Relaxed structures from a DFT study of these cases:
- an Al vacancy with added H near the interface of amorphous Al2O3 on amorphous InGaZnO4
- an Al vacancy near the interface of amorphous Al2O3 on amorphous InGaZnO4

They can include metastable forms and reference structures, such as a clean host or a free molecule. Learned potentials proposed many of the starting structures, and made any amorphous part.

A periodic cell (Al51Ga20In20O158Zn20, charge -1, net moment 2 μB), relaxed in r2SCAN:
269
Lattice="11 0 0 0 11 0 0 0 25.6374" pbc="T T T"
O 7.575 9.483 0.189
O 0.282 9.912 0.193
Ga 8.288 3.757 0.302
In 2.555 3.951 0.486
O 5.694 7.178 0.63
Zn 7.001 0.26 0.725
Zn 3.56 0.545 0.699
In 9.412 9.092 1.024
Ga 5.678 5.293 1.065
O 8.956 5.336 1.067
In 3.568 7.519 1.073
O 1.382 7.723 1.116
O 5.83 3.226 1.156
In 10.939 6.145 1.178
O 3.824 5.39 1.288
O 3.07 2.211 1.634
O 9.078 2.667 1.584
Zn 10.981 2.887 1.633
O 3.33 9.809 1.581
O 0.388 0.96 1.708
Zn 1.451 9.653 1.821
O 0.926 4.468 2.153
O 5.797 0.291 2.338
O 8.745 10.638 2.381
O 9.621 7.555 2.505
Ga 5.768 2.124 2.561
O 6.381 5.552 2.836
Zn 8.424 5.832 2.933
Ga 10.324 0.307 3.048
O 4.282 7.7 3.072
Ga 2.82 2.039 3.432
Zn 8.837 2.897 3.49
O 0.359 9.738 3.455
In 4.236 9.884 3.489
O 1.021 6.723 3.655
O 7.145 2.107 3.788
O 4.572 2.698 3.873
Ga 10.706 7.988 3.949
Zn 4.969 4.713 3.956
Ga 1.307 4.885 3.952
O 2.866 0.371 4.143
In 7.34 10.933 4.102
O 9.367 4.572 4.217
Zn 2.844 7.125 4.248
O 1.594 3.022 4.33
In 6.017 7.332 4.278
O 10.08 1.484 4.432
O 3.179 5.201 4.528
O 5.992 9.399 4.457
O 7.929 6.911 4.945
Zn 1.547 10.199 5.018
O 2.913 8.847 5.086
O 8.763 10.067 5.393
Ga 5.702 2.454 5.485
O 6.164 4.257 5.495
Zn 0.096 2.981 5.62
O 10.655 8.153 5.745
O 6.571 0.916 5.908
O 0.834 4.942 5.88
In 8.282 5.011 5.926
O 5.029 6.841 6.099
In 9.743 0.558 6.421
In 2.777 4.094 6.366
In 8.651 8.261 6.544
O 4.124 2.372 6.553
Zn 0.279 6.57 6.733
O 0.799 10.78 6.719
In 3.857 8.334 6.892
Zn 2.721 0.965 7.036
O 9.703 2.647 6.97
O 1.477 2.545 7.12
O 9.389 6.339 7.35
O 4.09 10.45 7.257
Zn 5.631 5.415 7.35
O 1.732 7.721 7.598
In 6.316 10.868 7.644
O 7.415 4.466 7.75
O 7.011 8.851 7.731
Ga 0.81 9.331 7.894
O 3.973 4.544 8.015
O 8.42 0.439 8.089
In 8.068 2.58 8.439
Ga 4.383 2.754 8.521
O 6.057 1.945 8.597
O 10.104 9.09 8.604
In 0.257 3.092 8.728
Zn 8.497 5.562 8.984
O 4.166 8.383 8.989
O 3.268 1.243 9.086
O 5.929 6.114 9.238
Ga 3.841 10.29 9.172
O 1.934 9.83 9.357
O 9.444 3.857 9.54
Zn 2.305 7.633 9.552
In 6.294 8.171 9.57
O 10.866 1.26 9.7
O 5.638 10.508 9.733
In 9.321 10.912 9.93
O 1.707 3.938 9.952
Zn 1.594 0.584 10.101
Ga 10 7.915 10.101
O 8.354 7.071 10.202
O 0.535 6.978 10.34
O 4.557 3.418 10.372
Ga 4.735 5.293 10.354
Zn 6.072 1.335 10.525
O 8.046 1.529 10.545
O 3.257 6.462 10.774
Ga 2.87 3.028 11.13
O 9.828 9.385 11.281
In 9.311 2.878 11.489
In 1.286 5.42 11.544
O 5.995 8.456 11.645
O 2.186 1.43 11.704
Ga 4.355 7.582 11.944
O 3.501 9.381 11.915
O 5.47 5.896 12.024
Zn 7.458 6.383 11.95
O 10.975 3.811 12.144
O 5.351 1.145 12.296
O 8.166 4.543 12.288
Zn 5.314 10.189 12.382
O 2.831 4.242 12.482
O 10.14 1.241 12.8
Ga 0.979 1.306 13.068
Ga 9.901 8.862 13.051
O 8.368 7.713 13.193
Ga 2.335 9.154 13.31
Zn 4.116 5.225 13.429
O 0.661 8.237 13.36
O 3.463 7.277 13.534
Ga 5.958 1.999 13.747
O 0.777 5.614 13.691
O 7.763 2.263 13.874
Al 0.123 4.035 13.881
Al 8.089 4.003 13.915
O 1.504 10.766 13.919
O 5.538 3.879 14.089
O 6.344 10.073 14.154
O 1.053 2.623 14.332
Ga 7.253 8.473 14.415
O 9.504 9.94 14.475
O 6.621 4.752 14.641
Al 0.609 6.997 14.698
In 9.328 1.029 14.765
O 9.578 3.998 14.82
O 3.058 9.202 15.108
O 5.309 1.422 15.402
O 4.058 5.691 15.446
O 5.888 7.444 15.355
Al 3.594 7.494 15.369
O 10.194 7.351 15.558
Al 1.893 10.424 15.662
Al 6.195 10.888 15.73
O 1.949 6.779 15.796
O 3.044 3.389 15.894
Al 5.701 5.681 16.009
Al 9.794 8.952 15.986
Al 1.405 2.507 16.107
O 7.815 0.433 16.213
Al 2.436 5.051 16.156
O 8.018 8.701 16.174
O 2.234 0.977 16.317
O 10.506 1.909 16.359
O 0.71 4.254 16.379
O 0.386 9.752 16.402
Al 4.541 2.705 16.467
Al 9.949 3.634 16.639
O 5.521 9.703 16.838
O 5.621 4.064 16.927
Al 6.576 8.151 16.999
O 8.007 2.837 17.238
O 8.865 4.939 17.329
O 3.952 7.642 17.312
O 6.663 6.282 17.447
Al 7.179 4.335 17.712
O 2.692 10.118 17.707
Al 7.913 1.16 17.814
O 2.582 5.199 17.922
Al 4.171 9.289 17.861
O 4.269 1.825 17.953
O 1.533 2.502 18.12
Al 0.923 9.553 18.095
Al 2.606 0.983 18.179
Al 2.722 6.871 18.362
O 10.313 3.435 18.54
Al 1.145 4.279 18.56
O 1.343 7.916 18.551
O 10.162 9.056 18.624
O 6.502 0.508 18.663
O 9.337 0.801 18.776
Al 10.906 1.766 18.766
O 6.803 8.441 18.752
O 0.853 0.165 18.882
O 0.091 5.696 18.859
Al 9.452 4.964 19.237
Al 7.212 6.721 19.206
Al 10.67 7.384 19.257
O 7.428 4.673 19.428
O 8.938 6.748 19.374
Al 5.093 1.448 19.502
O 4.568 9.303 19.633
Al 9.479 10.282 19.69
Al 6.391 9.926 19.806
O 3.312 0.816 19.933
O 3.442 6.752 19.978
O 1.85 4.237 20.328
O 5.925 6.352 20.376
O 0.444 1.874 20.528
O 5.944 2.749 20.474
O 7.989 10.178 20.539
Al 0.988 0.154 20.765
Al 6.12 4.579 20.813
Al 4.849 7.736 20.764
O 2.047 9.697 20.85
O 5.562 0.294 20.891
O 9.78 4.644 20.966
Al 2.935 5.451 21.047
O 0.104 7.414 20.988
Al 3.748 10.386 20.991
O 10.436 10.36 21.121
Al 1.312 3.005 21.482
O 6.223 8.739 21.461
O 4.355 4.54 21.628
Al 6.58 1.617 21.829
Al 0.064 5.743 21.825
Al 1.646 8.132 21.77
O 3.635 8.288 22.009
O 8.242 2.315 22.245
O 1.845 6.273 22.168
Al 7.587 9.599 22.159
O 7.165 4.829 22.313
Al 8.84 4.168 22.393
O 2.692 2.428 22.494
O 1.025 0.399 22.575
O 0.489 3.994 22.653
O 3.874 10.915 22.785
Al 4.133 3.347 22.919
Al 10.604 10.213 22.901
O 6.978 0.084 23.023
O 9.054 9.059 23.007
O 5.599 2.375 23.131
O 9.778 5.918 23.087
Al 2.483 0.842 23.328
O 0.746 8.804 23.265
O 5.011 6.428 23.559
Al 4.146 7.905 23.634
Al 6.563 5.753 23.708
Al 9.276 7.439 23.766
Al 5.349 10.819 23.776
Al 8.696 1.713 23.869
O 9.99 0.528 24.181
O 9.309 3.531 24.178
O 7.571 7.153 24.183
Al 0.089 3.952 24.332
O 5.362 9.108 24.25
O 4.048 3.47 24.679
O 2.826 8.041 24.754
O 2.16 0.556 24.988
Al 5.704 2.632 25.023
Al 1.041 8.372 25.005
O 6.684 4.601 25.084
O 5.199 0.808 25.246
O 7.499 1.951 25.176
O 0.98 5.17 25.208
O 10.26 7.651 25.225
Al 6.563 8.217 25.201
O 0.576 2.586 25.327
Al 0.444 0.751 25.49

A periodic cell (Al51Ga20In20O158Zn20, charge -1), relaxed in r2SCAN:
269
Lattice="11 0 0 0 11 0 0 0 25.6374" pbc="T T T"
O 7.586 9.497 0.247
Ga 8.279 3.754 0.319
O 0.289 9.935 0.261
In 2.571 3.953 0.508
Zn 6.87 0.247 0.64
O 5.717 7.18 0.638
Zn 3.603 0.53 0.704
Ga 5.694 5.301 1.099
O 8.978 5.335 1.055
In 3.591 7.526 1.074
O 1.403 7.724 1.121
In 9.424 9.11 1.103
O 5.887 3.243 1.182
In 10.963 6.149 1.164
O 3.839 5.401 1.316
O 3.095 2.213 1.622
O 9.057 2.659 1.595
O 3.367 9.762 1.555
O 0.42 0.98 1.747
Zn 10.958 2.889 1.653
Zn 1.502 9.645 1.845
O 5.629 0.327 2.165
O 0.917 4.456 2.182
O 9.693 7.516 2.531
Ga 5.808 2.095 2.568
O 8.857 10.529 2.606
O 6.413 5.564 2.873
Zn 8.46 5.798 2.919
Ga 10.438 0.303 3.137
O 4.382 7.716 3.083
Ga 2.886 2.008 3.419
In 4.391 9.901 3.424
Zn 8.837 2.833 3.514
O 0.463 9.71 3.503
O 1.137 6.696 3.678
O 7.157 1.967 3.82
O 4.625 2.677 3.888
Zn 5.023 4.701 4.02
Ga 1.343 4.839 3.97
Ga 10.812 7.943 3.954
O 2.957 0.32 4.079
O 9.3 4.542 4.208
Zn 2.958 7.103 4.277
In 6.119 7.374 4.287
O 10.071 1.505 4.444
O 1.669 2.96 4.359
O 6.191 9.457 4.36
In 7.636 10.947 4.41
O 3.215 5.163 4.559
O 7.997 6.944 5.013
Zn 1.694 10.146 5.012
O 3.077 8.822 5.125
Ga 5.728 2.369 5.52
O 6.2 4.175 5.53
Zn 0.092 2.755 5.64
O 10.749 8.072 5.744
O 0.798 4.81 5.848
O 8.955 10.159 5.819
In 8.284 5.013 5.932
O 6.682 0.924 6.084
O 5.128 6.778 6.077
In 2.756 3.953 6.319
O 4.121 2.253 6.538
Zn 0.342 6.459 6.698
In 8.78 8.225 6.67
O 1.015 10.662 6.758
In 3.999 8.268 6.93
Zn 2.77 0.837 7.092
O 9.727 2.496 7.128
In 9.961 0.371 7.17
O 1.47 2.454 7.154
O 9.463 6.247 7.345
Zn 5.637 5.318 7.361
O 4.212 10.355 7.358
O 1.868 7.537 7.554
O 7.014 8.773 7.743
O 7.468 4.438 7.764
Ga 0.949 9.131 7.827
In 6.38 10.824 7.807
O 3.95 4.454 7.962
O 10.205 8.929 8.409
In 8.034 2.564 8.533
Ga 4.334 2.685 8.52
O 8.361 0.357 8.553
O 6.02 1.931 8.639
In 0.248 3.047 8.773
Zn 8.568 5.543 8.988
O 4.232 8.261 9.032
O 3.275 1.148 9.077
O 10.873 0.988 9.293
O 5.917 5.995 9.252
O 1.981 9.674 9.34
Ga 3.885 10.15 9.282
Zn 2.307 7.499 9.546
O 9.469 3.865 9.617
In 6.349 8.05 9.576
O 5.643 10.474 9.876
Zn 1.59 0.472 9.971
O 1.669 3.909 9.99
Ga 10.019 7.966 10.034
O 8.373 7.081 10.158
O 0.493 6.918 10.297
O 4.486 3.357 10.383
Ga 4.707 5.223 10.378
In 9.309 0.263 10.542
Zn 5.948 1.413 10.582
O 7.894 1.843 10.683
O 3.214 6.358 10.789
Ga 2.813 2.991 11.187
O 9.845 9.389 11.243
O 2.064 1.372 11.573
In 1.22 5.369 11.591
O 6.023 8.314 11.645
In 9.117 3.198 11.666
O 3.532 9.345 11.797
Ga 4.336 7.492 11.938
O 5.417 5.826 12.041
Zn 7.412 6.504 12.006
O 10.984 3.663 12.229
O 5.168 1.109 12.293
Zn 5.328 10.139 12.295
O 10.055 1.074 12.448
O 2.809 4.179 12.569
O 8.081 4.752 12.555
Ga 0.868 1.204 12.93
Ga 9.942 8.879 13.049
O 8.37 7.835 13.151
O 0.697 8.231 13.233
Ga 2.399 9.123 13.259
Zn 4.316 4.924 13.473
O 3.409 7.367 13.504
O 0.557 5.601 13.597
Ga 5.82 2.022 13.698
O 7.677 2.143 13.668
O 1.51 10.725 13.826
Al 0.078 3.966 14.031
O 5.843 3.843 14.095
Al 7.713 3.955 14.083
O 6.303 10.057 14.094
O 0.849 2.368 14.309
Ga 7.23 8.477 14.404
O 9.568 10.065 14.418
Al 0.599 7.01 14.578
In 9.248 1.135 14.681
O 9.425 3.543 14.72
O 3.047 9.227 15.119
Al 3.6 7.493 15.323
O 5.871 7.461 15.318
O 5.243 1.413 15.39
O 4.103 5.68 15.397
O 10.2 7.473 15.395
O 7.557 5.174 15.48
Al 1.847 10.444 15.586
O 1.94 6.748 15.659
Al 6.153 10.891 15.658
O 2.996 3.375 15.808
O 0.597 4.243 15.942
Al 9.791 9.037 15.906
Al 2.39 5.041 16.038
Al 5.766 5.707 16.023
O 7.778 0.415 16.141
Al 1.334 2.49 16.056
O 8.026 8.722 16.137
O 2.183 0.973 16.319
Al 4.51 2.726 16.433
O 0.374 9.784 16.403
O 10.493 1.878 16.532
Al 9.719 3.555 16.551
O 8.527 5.118 16.618
O 5.508 9.709 16.809
O 5.59 4.079 16.935
Al 6.585 8.197 16.995
O 8.005 2.794 17.234
O 3.879 7.663 17.267
O 6.512 6.405 17.53
Al 7.846 1.137 17.741
Al 7.184 4.268 17.655
O 2.432 5.224 17.814
Al 4.143 9.303 17.82
O 2.677 10.153 17.774
O 4.202 1.891 17.948
O 1.462 2.618 18.047
Al 0.912 9.593 18.096
Al 2.55 1.022 18.161
Al 2.692 6.875 18.325
O 10.177 3.65 18.371
Al 10.799 1.832 18.546
O 1.309 7.919 18.533
O 6.437 0.533 18.632
Al 1.185 4.302 18.708
O 10.181 9.109 18.699
O 0.813 0.254 18.821
O 9.261 0.843 18.755
O 6.863 8.531 18.755
O 0.17 5.695 19.168
Al 7.225 6.779 19.153
O 7.536 4.702 19.337
O 8.974 6.744 19.27
Al 10.683 7.439 19.319
Al 9.469 4.998 19.406
Al 5.058 1.504 19.478
O 4.561 9.326 19.611
Al 9.45 10.356 19.695
Al 6.374 9.986 19.788
O 3.255 0.88 19.934
O 3.479 6.726 19.915
O 0.393 2.004 20.41
O 5.964 2.807 20.439
O 1.99 4.181 20.35
O 5.986 6.384 20.373
O 7.96 10.256 20.549
Al 0.953 0.271 20.694
Al 4.859 7.762 20.729
Al 6.142 4.621 20.811
O 1.996 9.76 20.83
O 5.527 0.357 20.875
Al 3.705 10.427 20.946
O 9.757 4.638 21.074
Al 2.967 5.483 21.053
O 0.03 7.516 21.072
O 10.411 10.477 21.12
Al 1.324 2.987 21.492
O 6.205 8.78 21.464
O 4.397 4.602 21.653
Al 6.575 1.653 21.81
Al 1.617 8.205 21.775
Al 0.059 5.791 21.858
O 3.613 8.291 21.975
O 1.831 6.322 22.112
Al 7.584 9.628 22.15
O 8.238 2.332 22.266
O 7.173 4.863 22.324
O 1.012 0.549 22.513
O 2.728 2.461 22.513
Al 8.813 4.154 22.469
O 0.542 4.024 22.661
O 3.843 10.907 22.752
Al 4.15 3.398 22.929
Al 10.61 10.293 22.881
O 6.966 0.11 23.01
O 9.058 9.101 23
O 5.616 2.432 23.113
O 9.808 5.955 23.15
Al 2.483 0.87 23.319
O 0.772 8.918 23.29
O 5.017 6.471 23.572
Al 4.139 7.941 23.614
Al 6.565 5.789 23.72
Al 5.328 10.831 23.72
Al 9.285 7.49 23.782
Al 8.695 1.706 23.88
O 10.009 0.543 24.197
O 9.327 3.528 24.196
O 7.578 7.19 24.19
Al 0.115 3.954 24.334
O 5.363 9.137 24.259
O 4.073 3.519 24.692
O 2.825 8.056 24.745
O 2.166 0.544 24.979
Al 5.715 2.67 25.012
Al 1.048 8.425 25.024
O 6.693 4.617 25.084
O 5.172 0.847 25.163
O 7.492 1.956 25.172
O 1.009 5.167 25.222
O 10.267 7.703 25.246
Al 6.569 8.243 25.212
O 0.588 2.593 25.351
Al 0.469 0.761 25.527

A periodic cell (Al51Ga20In20O158Zn20, charge -1), relaxed in r2SCAN:
269
Lattice="11 0 0 0 11 0 0 0 25.6374" pbc="T T T"
O 7.593 9.502 0.246
O 0.286 9.926 0.244
Ga 8.275 3.751 0.328
In 2.568 3.954 0.519
Zn 6.877 0.25 0.644
O 5.706 7.182 0.621
Zn 3.615 0.527 0.712
Ga 5.693 5.306 1.104
O 8.969 5.334 1.059
In 3.583 7.527 1.081
O 1.397 7.718 1.112
In 9.428 9.102 1.107
O 5.897 3.244 1.185
In 10.959 6.143 1.175
O 3.839 5.404 1.309
O 3.367 9.754 1.55
O 3.096 2.214 1.62
O 9.064 2.654 1.592
O 0.423 0.963 1.747
Zn 10.964 2.874 1.668
Zn 1.501 9.644 1.839
O 5.614 0.329 2.149
O 0.918 4.449 2.179
O 9.701 7.511 2.532
Ga 5.814 2.09 2.569
O 8.864 10.523 2.599
O 6.414 5.569 2.868
Zn 8.46 5.8 2.933
Ga 10.444 0.29 3.143
O 4.385 7.712 3.082
Ga 2.894 2.006 3.418
In 4.392 9.894 3.421
Zn 8.841 2.83 3.514
O 0.473 9.703 3.503
O 1.152 6.699 3.666
O 7.17 1.951 3.805
O 4.632 2.673 3.886
Zn 5.035 4.699 4.028
Ga 1.351 4.843 3.966
Ga 10.822 7.938 3.957
O 2.956 0.312 4.058
O 9.309 4.536 4.206
Zn 2.971 7.102 4.295
In 6.125 7.374 4.293
O 6.202 9.453 4.336
O 10.081 1.503 4.436
O 1.674 2.96 4.351
In 7.647 10.937 4.409
O 3.223 5.16 4.542
O 8.007 6.935 5.005
Zn 1.707 10.149 5.016
O 3.094 8.827 5.131
Ga 5.733 2.363 5.52
O 6.223 4.162 5.514
Zn 0.097 2.757 5.634
O 10.759 8.061 5.745
O 0.802 4.812 5.837
O 8.979 10.15 5.801
In 8.299 5.005 5.938
O 6.676 0.906 6.065
O 5.125 6.786 6.073
In 2.755 3.943 6.299
O 4.124 2.243 6.53
Zn 0.354 6.455 6.71
In 8.791 8.22 6.674
O 1.025 10.659 6.758
In 4.011 8.282 6.945
Zn 2.776 0.837 7.132
O 1.472 2.445 7.145
O 9.727 2.501 7.105
In 9.972 0.373 7.155
O 9.473 6.24 7.348
Zn 5.645 5.345 7.373
O 4.205 10.367 7.395
O 1.879 7.538 7.56
O 7.008 8.771 7.711
O 7.46 4.447 7.764
Ga 0.961 9.131 7.831
In 6.383 10.825 7.803
O 3.955 4.473 7.905
O 10.218 8.926 8.409
O 8.371 0.356 8.531
In 8.046 2.564 8.518
Ga 4.359 2.717 8.488
O 6.037 1.929 8.604
In 0.255 3.05 8.77
Zn 8.558 5.539 9.002
O 4.242 8.266 9.042
O 3.298 1.181 9.117
O 10.878 0.984 9.265
O 5.925 6.018 9.262
O 1.991 9.677 9.346
Ga 3.905 10.147 9.342
O 9.464 3.847 9.599
Zn 2.327 7.521 9.558
In 6.365 8.076 9.573
O 5.689 10.46 9.872
Zn 1.585 0.467 9.959
O 1.705 3.86 9.976
Ga 10.032 7.951 10.029
O 8.379 7.108 10.122
O 4.531 3.408 10.311
O 0.521 6.937 10.326
Ga 4.73 5.258 10.412
In 9.327 0.27 10.524
Zn 5.951 1.453 10.549
O 7.909 1.813 10.682
O 3.229 6.389 10.81
Ga 2.91 2.903 11.131
O 9.832 9.393 11.23
In 1.319 5.348 11.549
O 2.028 1.362 11.558
In 9.061 3.211 11.674
O 6.086 8.293 11.654
O 3.607 9.417 11.776
Zn 7.378 6.583 12.011
Ga 4.378 7.508 11.997
O 5.381 5.832 12.095
O 5.065 1.27 12.183
O 10.895 3.831 12.201
Zn 5.399 10.218 12.288
O 7.968 4.758 12.428
O 10.102 1.034 12.467
O 2.843 4.1 12.495
Ga 0.895 1.249 12.959
Ga 9.975 8.921 13.011
O 8.704 7.567 13.173
O 0.735 8.34 13.335
Ga 2.487 9.223 13.274
Zn 4.38 4.691 13.427
O 3.371 7.501 13.513
Ga 5.981 1.775 13.694
O 7.891 2.268 13.711
O 0.843 5.627 13.656
O 1.581 10.807 13.879
O 6.383 10.758 13.895
Al 0.061 4.097 13.955
Al 7.641 4.09 14.047
O 5.853 3.635 14.057
O 0.826 2.506 14.268
O 9.647 9.978 14.492
Al 0.768 7.067 14.581
In 9.23 1.008 14.656
O 9.455 4.121 14.767
Ga 8.457 7.017 14.894
O 7.3 5.608 14.98
O 4.045 5.652 15.221
O 3.14 9.305 15.168
Al 3.725 7.556 15.327
O 5.283 1.464 15.517
O 10.253 7.33 15.468
O 5.608 7.535 15.502
Al 1.905 10.459 15.623
Al 6.171 10.935 15.609
O 2.967 3.378 15.814
O 2.004 6.85 15.78
Al 5.715 5.764 15.856
Al 1.347 2.526 16.009
Al 2.454 5.089 16.012
Al 9.863 9.019 15.995
O 0.632 4.278 16.087
O 7.824 0.347 16.212
O 8.159 8.411 16.179
O 2.127 1.002 16.363
O 10.407 1.886 16.358
Al 4.492 2.747 16.437
O 0.46 9.697 16.421
Al 9.918 3.608 16.465
O 8.023 3.553 16.619
O 5.551 9.778 16.776
O 5.425 4.216 16.864
Al 6.542 8.224 16.876
O 3.937 7.7 17.372
O 6.746 6.244 17.465
O 7.425 2.701 17.702
Al 7.787 0.976 17.824
Al 6.872 4.427 17.788
O 2.576 5.232 17.816
Al 4.196 9.355 17.816
O 2.708 10.189 17.805
O 4.161 1.961 18.007
O 1.385 2.631 18.081
Al 0.972 9.58 18.136
Al 2.53 1.051 18.188
O 9.955 3.527 18.329
Al 2.744 6.895 18.339
O 1.329 7.894 18.552
O 10.194 9.068 18.649
O 6.368 0.444 18.688
Al 10.757 1.863 18.651
Al 1.331 4.333 18.674
O 6.797 8.492 18.68
O 0.792 0.256 18.835
O 9.258 0.794 18.755
O 0.135 5.602 18.967
Al 7.244 6.797 19.136
O 8.995 6.706 19.23
Al 10.708 7.364 19.261
O 7.5 4.727 19.415
Al 9.451 4.928 19.377
Al 5.025 1.498 19.517
O 4.553 9.337 19.635
Al 9.476 10.294 19.687
Al 6.351 9.936 19.814
O 3.22 0.877 19.978
O 3.449 6.736 19.972
O 5.962 6.396 20.336
O 0.367 2 20.45
O 1.979 4.215 20.371
O 5.942 2.812 20.451
O 7.973 10.177 20.515
Al 0.962 0.259 20.707
Al 4.841 7.762 20.733
Al 6.141 4.639 20.839
O 1.979 9.734 20.811
O 5.518 0.36 20.921
O 0.074 7.427 21.009
Al 3.691 10.405 20.974
O 9.792 4.634 21.054
Al 2.971 5.495 21.111
O 10.418 10.45 21.117
Al 1.317 2.998 21.503
O 6.21 8.768 21.453
O 4.398 4.6 21.676
Al 6.571 1.664 21.815
Al 1.62 8.183 21.768
Al 0.071 5.772 21.895
O 3.613 8.326 21.982
Al 7.589 9.621 22.147
O 1.84 6.319 22.183
O 8.236 2.346 22.256
O 7.178 4.883 22.331
O 1.018 0.521 22.519
O 2.716 2.463 22.518
Al 8.824 4.177 22.463
O 0.539 4.027 22.679
O 3.833 10.907 22.771
Al 4.147 3.388 22.943
Al 10.609 10.279 22.886
O 6.988 0.111 23.006
O 9.06 9.088 22.992
O 5.615 2.43 23.122
O 9.783 5.952 23.134
Al 2.479 0.871 23.334
O 0.755 8.884 23.271
O 5.016 6.489 23.536
Al 4.141 7.96 23.619
Al 6.556 5.798 23.731
Al 5.337 10.846 23.714
Al 9.275 7.484 23.791
Al 8.694 1.711 23.871
O 10.005 0.541 24.183
O 9.325 3.531 24.191
O 7.572 7.195 24.197
O 5.375 9.149 24.249
Al 0.109 3.939 24.354
O 4.069 3.514 24.7
O 2.826 8.065 24.745
O 2.166 0.543 24.991
Al 5.717 2.674 25.022
Al 1.046 8.412 25.018
O 6.682 4.62 25.084
O 5.179 0.851 25.161
O 7.495 1.961 25.168
O 0.999 5.161 25.226
O 10.263 7.691 25.244
Al 6.568 8.254 25.217
O 0.583 2.579 25.356
Al 0.467 0.752 25.532
